DFT results

We ran DFT (PBEsol) on Cu6SiGe [Pmm2] and found that its volume is 12.0 A^3/atom. We ran HSE06 hybrid DFT on MoWN$_{4}$ [#187] and found that its volume is 9.3 A^3/atom. When V$_{8}$Ga$_{4}$BC$_{3}$ [#160] (+0.8% biaxial strain in the (0001) plane) is calculated with PET-MAD-S 1.6 (machine-learned potential), the volume is 12.1 A^3/atom. We ran r2SCAN meta-GGA on Nb$_{3}$Ru$_{5}$Ir$_{4}$ [#47] and found that its volume is 14.6 A^3/atom. When Cd$_{4}$Te$_{2}$SSe [#8] is calculated with PET-MAD-S 1.6 (machine-learned potential), the volume is 31.0 A^3/atom. When Sc2PdSb3 [P-4m2] (-0.75% biaxial strain in the (001) plane) is calculated with SCAN+rVV10, the volume is 22.1 A^3/atom. When CdHg$_{2}$ZnS$_{4}$ [#5] is calculated with Stillinger-Weber (force field), the volume is 23.7 A^3/atom. We ran r2SCAN meta-GGA on YCu$_{2}$Al$_{3}$ [#191] and found that its volume is 16.4 A^3/atom.